First-principles data

At the HSE06+D3(BJ) level, an antimony-on-tantalum substitution in WTaS$_{3}$Se [#8] (25% Sb doping) shows a N(E) within ~0.4 eV of E$_{F}$ of 0.120 states/eV per atom.

At the hybrid DFT (HSE06) level, a neutral strontium vacancy in Rh$_{4}$YSr$_{2}$Sb$_{3}$ [#115] (30-atom host supercell) (remark: doubtful: the average over energy may be far from the value at the Fermi level itself, and can even change the other way) shows a N(E) within ~0.4 eV of E$_{F}$ of 0.484 states/eV per atom.

According to DFT (r2SCAN), Pt$_{2}$BaAs$_{2}$ [#139] has a N(E) within ~0.2 eV of E$_{F}$ of 0.475 states/eV per atom.

According to HSEsol, Bi$_{2}$Sc$_{3}$ZrLa$_{4}$Sb$_{2}$ [#5] (remark: doubtful: the cell and its end members may not have kept one structure) has an excess enthalpy over a mechanical mixture of I4mm La$_{2}$Sc$_{2}$BiSb and I4mm La$_{2}$Zr$_{2}$BiSb of 7.791 meV/atom.

According to DFT (r2SCAN), the ZrIn$_{2}$F$_{6}$ (010) surface [#12] (thickness t = 15.5 Å) has an E$_{vac}$ − E$_{VBM}$ of 6.42 eV.

According to DFT (r2SCAN), the (001) surface of Hf4NbN4 [I4/m] (6.8 Å film) has a N(E) within ~0.2 eV of E$_{F}$ of 0.427 states/eV per atom.

At the DFT-PBEsol level, the BiRhBaO$_{6}$ (11$\bar{2}$0) surface [#149] (thickness t = 5.4 Å) shows an E$_{vac}$ − E$_{VBM}$ of 5.99 eV.

According to DFT-PBEsol, the AgRuTi$_{4}$ (110) surface [#123] (thickness t = 4.2 Å) has a vacuum work function of 4.12 eV.

According to r2SCAN+SOC, neutral antisite sulfur on the selenium sublattice in Cd$_{2}$SSe [#59] (32-atom supercell, elemental reference states) (remark: doubtful: it includes the strain energy of another functional's geometry) has an E$_{form}$ of -0.15 eV.

According to r2SCAN+D3(BJ), a 2D sheet of PdVTe$_{4}$ [#8] (2 ML) has a total magnetic moment per atom of 0.18 Bohr magnetons per atom.

According to DFT (r2SCAN), a film with its surfaces parallel to the (110) planes of Fe$_{2}$WV (thickness ≈ 8 Å) has a vacuum work function of 4.76 eV.

At the DFT (r2SCAN) level, a neutral vanadium vacancy (next to 1 Co and 7 Mn) in CoMn$_{3}$V$_{2}$Si$_{2}$ [#160] (32-atom host supercell) (remark: doubtful) shows an avg. 1NN radial relaxation around the defect (+ outward, − inward) of -0.067 Å and a largest host-atom relaxation distance of 0.084 Å.

At the DFT-PBEsol level, the (101) surface of Ca2ScPd3 [P4/mmm] (9.6 Å film) shows a vacuum work function of 3.33 eV.

According to r2SCAN+rVV10, the (110) surface of Ga2SiSe [I-42d] (8.0 Å film) has a surface energy σ of 0.85 J m-2.

According to DFT (r2SCAN), a manganese-on-iron substitution in D019 GaFe$_{3}$ [#194] (1 in every 18 substituted) has a largest local magnetic moment (spin contribution) of 3.315 μB.

At the WC level, a ruthenium-on-iron substitution (site 2 of 4) in NiPt$_{4}$Fe$_{4}$Mn [#99] (25% Ru doping) (remark: not the ground state) shows a N(E) within ~0.4 eV of E$_{F}$ of 0.967 states/eV per atom, a spin polarization near the Fermi level of -31.90 %, a net spin magnetisation per cell of 13.79 μB and a largest local magnetic moment (spin contribution) of 3.498 μB.

At the hybrid DFT (HSE06) level, Pb substituting for Zn in Zn2SiO4 [I-42d] (1 in 8) shows a calculated largest energy gap near the Fermi level of 3.660 eV and a calculated HOMO-LUMO energy gap ΔE$_{HL}$ of 3.660 eV. In experiments on undoped Zn2SiO4 (willemite, R-3), the band gap is 5.4 eV.

At the HISS level, GeSbTe$_{3}$ [#148] shows a calculated energy gap of 0.77 eV.

At the TASK level, a sheet of Ge2PtSe2Te2 [C2/m] (3 layers) shows a calculated minimum direct energy gap of 0.963 eV.

According to DFT (r2SCAN), a neutral Pd vacancy (site 3 of 5) in NbPd14Ag [P4/mmm] (32-atom cell) has a N(E) within ~0.4 eV of E$_{F}$ of 1.026 states/eV per atom.

According to DFT (LDA), the (100) surface of Pu2Pd2In [P4/mbm] (11.1 Å film) (remark: not the ground state) has a surface energy σ of 1.54 J m-2.

According to PBEsol+U, a cadmium-on-indium substitution in Al$_{2}$GaInO$_{6}$ [#148] (1 in every 4 substituted) has a net spin magnetisation per cell of 0.999 μB and a largest local magnetic moment (spin contribution) of 0.100 μB.

According to r2SCAN-L, neutral antisite silicon on the hafnium sublattice in CoHfSi [#62] (24-atom supercell, elemental reference states) (remark: doubtful: it includes the strain energy of another functional's geometry) has an E$_{form}$ of 3.40 eV.

At the DFT (LDA) level, a film with its surfaces parallel to the (001) planes of CuNi (thickness ≈ 12 Å, Ag substituted for the outermost Cu) shows a total magnetic moment per atom of 0.10 Bohr magnetons per atom.

According to r2SCAN+rVV10, the Sn$_{2}$FeLiO$_{6}$ (001) surface [#15] (thickness t = 5.5 Å) (remark: not the ground state; doubtful: it includes the strain energy of another functional's geometry) has a surface energy σ of 1.30 J m-2.

According to DFT-PBEsol, Ru substituting for Fe in MgFe2Pd9 [P4/mmm] (1 in 8) has a N(E) within ~0.4 eV of E$_{F}$ of 0.889 states/eV per atom, a spin polarization near the Fermi level of -24.07 % and a largest local magnetic moment (spin contribution) of 3.323 μB.

At the DFT-PBEsol level, a film with its surfaces parallel to the (100) planes of Fe$_{2}$O$_{3}$ (thickness ≈ 10 Å) shows a calculated energy gap of 0.00 eV.

According to optB88-vdW, a carbon-on-nitrogen substitution (site 2 of 3) in In$_{3}$Sc$_{4}$N$_{7}$ [#146] (1 in every 14 substituted) (remark: doubtful: it includes the strain energy of another functional's geometry) has a substitution energy of 3.65 eV.

At the OFR2 level, Mn$_{8}$Ta$_{3}$Ti [#156] shows a N(E) within ~0.4 eV of E$_{F}$ of 1.179 states/eV per atom, a spin polarization near the Fermi level of 11.21 % and a largest local magnetic moment (spin contribution) of 1.144 μB.

According to HSEsol, the AlAu$_{2}$Zr (110) surface [#225] (thickness t = 4.6 Å) has a N(E) within ~0.2 eV of E$_{F}$ of 0.547 states/eV per atom.

According to MGGAC, cubic Laves phase Co$_{2}$Nb has a N(E) within ~0.4 eV of E$_{F}$ of 1.399 states/eV per atom.

At the r2SCAN+SOC level, Nb substituting for Ti (next to 6 Ge, 4 Si, 2 Ti and 2 W) in Ti3WGe4Si4 [P2] (1 in 6) shows a N(E) within ~0.4 eV of E$_{F}$ of 0.377 states/eV per atom.